* RhIrP6 (space group #12): DFT-r2SCAN bulk over shear modulus 1.46, longitudinal sound speed 7.32 km/s, transverse sound speed 4.38 km/s, mean sound speed 4.85 km/s, Debye temperature 570 K, minimum lattice thermal conductivity 1.4 W/(m K)
* Fr2NaRhF6 (space group #225): DFT-r2SCAN bulk over shear modulus 2.25, longitudinal sound speed 3.16 km/s, transverse sound speed 1.67 km/s, mean sound speed 1.87 km/s, Debye temperature 214 K, minimum lattice thermal conductivity 0.54 W/(m K)
* LaPt2Si2 (space group #129): DFT-r2SCAN (remark: metallic, and in good metals electrons carry most of the heat) bulk over shear modulus 2.79, longitudinal sound speed 4.60 km/s, transverse sound speed 2.27 km/s, mean sound speed 2.54 km/s, Debye temperature 288 K, minimum lattice thermal conductivity 0.73 W/(m K)
* BaMg6Sn2 (space group #123): DFT-r2SCAN (remark: metallic, and in good metals electrons carry most of the heat) bulk over shear modulus 1.55, longitudinal sound speed 4.53 km/s, transverse sound speed 2.67 km/s, mean sound speed 2.95 km/s, Debye temperature 295 K, minimum lattice thermal conductivity 0.62 W/(m K)